First-principles data

According to RPBE//r2SCAN+rVV10, the reaction O-VO(OiPr)2* → O-VHO(OiPr)* + Me2C=O (β-hydride elimination; following O-H* + VO(OiPr)3 → O-VO(OiPr)2* + iPrOH; the grafted V is bonded to one O of the surface) on hydroxylated (101) surface of α-cristobalite SiO2, 4.9 OH nm⁻², all single silanols (periodic surface cell, 1.63 nm²) (remark: not checked against measurements) has an energy barrier of 2.21 eV, an energy barrier of the reverse surface reaction, from adsorbed products of 0.34 eV and an overall activation energy, largest rise from any state to a later one, with desorption included of 2.21 eV.